α-cristobalite SiO2(101) with 4.9 single silanols per nm², band of the O-H stretch of weakly hydrogen-bonded OH bonded to Si (the 2nd highest in wavenumber of 3 such; one mode per cell) at the reacting site after the step Hf-O-H* + ZrCl4 → Hf-O-ZrCl3* + HCl (earlier: HfCl4 binds at O-H and loses Cl as HCl, then H2O replaces the grafted group's Cl with OH, releasing HCl (three times)), 1.6 nm² cell
functional: rev-vdW-DF2
remark: not checked against measurements; the product may have lower forms
infrared intensity I⊥ (per cell, field perpendicular to the surface plane): 180 km/mol

2×1-reconstructed (100) face of silicon with one hydrogen atom chemisorbed on every dimer atom, band of the O-C stretch of CH3 bonded to O (mixed with the C-C stretch of CH2 bonded to C and Si; 3 modes per cell) at the reacting site after the step Si-H* + Si(nPr)(OMe)3 → Si-Si(nPr)(OMe)2* + MeOH, lateral cell size 1.2 nm²
functional: DFT (PBEsol)
remark: not checked against measurements; the product may have lower forms
infrared intensity I⊥ (per cell, field perpendicular to the surface plane): 38 km/mol